Crystal & Case & Functional & Remark & Result \\
\hline
chlorinated monoclinic HfO2(-111) slab with a terminal Cl density of 2.3 nm⁻² and a bridging Cl density of 6.9 nm⁻² & reaction Mo(CO)6 → Mo(CO)5* + CO, 10 Pa gas pressure, 1.31 nm² cell & transition-state theory on rev-vdW-DF2//r2SCAN+rVV10 & this method missed its lab check on sticking probabilities; includes the strain of a crowded layer & activation energy for reaction out of the adsorbed state from the Arrhenius equation at 250 °C 1.46 eV; log10[k(250 °C)/s⁻¹] for the adsorbed precursor state reacting 0.0; log kb (base 10, backward reaction, s⁻¹) at 250 °C 7.6; lg of the reactive collision probability at the surface at 250 °C -14.1 \\
methylated amorphous SiO2 with 2.8 × 10¹⁴ Si-CH3/cm² and 1.4 × 10¹⁴ OH/cm² (SiOCH model) & reaction O-[C3H9Si]* + AlHMe2 → O-AlHMe* + [C3H9Si]Me (AlHMe2 = hydridodimethylaluminium) at a full inhibitor layer of (dimethylamino)trimethylsilane (bound by SiMe3(NMe2) + H* → SiC3H9* + C2H7N; 0.7 per nm²), 1.45 nm² periodic slab model & ωB97M-V//r2SCAN+rVV10 & not checked against measurements; one patch of a glass that a learned potential made; the slab may have a lower form & apparent activation energy relative to the separated reactants 0.45 eV; transition-state energy relative to the adsorbed state 1.37 eV; reaction energy from the separated reactants to the adsorbed products -0.78 eV; reaction energy from the separated reactants to the separated products -0.34 eV \\
clean Ru(0001) surface & reaction [C6H5N]H* + NiCp2 → [C6H5N]Ni(C5H5)* + CpH (NiCp2 = bis(cyclopentadienyl)nickel) at a full inhibitor layer of aniline (bound by aniline → C6H6N* + ½ H2; 1.9 per nm²), less one molecule per cell,, 10 Pa gas pressure, 1.57 nm² cell & transition-state theory on r2SCAN+rVV10 & not checked against measurements; a higher saddle may lie on the way; a spectator ligand has slipped on or left its metal; with estimated vibrations & log10 of the net rate per site in s⁻¹ at 150 °C, for this reaction in the absence of competing ones -17.2; log10 of the net rate per site in s⁻¹ at 250 °C, for this reaction in the absence of competing ones -11.4; log10 of the net rate per site in s⁻¹ at 350 °C, for this reaction in the absence of competing ones -7.5 \\
clean W(110) surface & reaction [C6H5N]H* + Hf(OiPr)4 → [C6H5N]Hf(OiPr)3* + iPrOH (Hf(OiPr)4 = tetraisopropoxohafnium) at a full inhibitor layer of aniline (bound by aniline → C6H6N* + ½ H2; 2.7 per nm²), 1.48 nm² periodic slab model & r2SCAN+rVV10 & not checked against measurements & reaction energy from the separated reactants to the adsorbed products -1.13 eV \\
TiN(100) (clean surface) & SiH3(NSi2H6) adsorbed on a full inhibitor layer of aniline (bound by aniline → C6H6N* + ½ H2; 4.5 per nm²), less one molecule per cell,, 1.78 nm² periodic slab model & rev-vdW-DF2//r2SCAN+rVV10 & not checked against measurements & adsorption energy for molecular (undissociated) adsorption, negative if favorable -1.02 eV \\
bare Cu(111) & bis(ethylcyclopentadienyl)ruthenium adsorbed on a full inhibitor layer of isopropanol (bound by iPrOH → C3H7O* + ½ H2; 3.4 per nm²), less one molecule per cell,, 1.48 nm² cell & transition-state theory on rev-vdW-DF2//r2SCAN+rVV10 & not checked against measurements; with estimated vibrations & Arrhenius activation energy of molecular desorption at 250 °C 0.72 eV; log10(k_des/s⁻¹) for molecular desorption at 150 °C 9.7; log10(k_des/s⁻¹) for molecular desorption at 250 °C 11.3; log10(k_des/s⁻¹) for molecular desorption at 350 °C 12.4 \\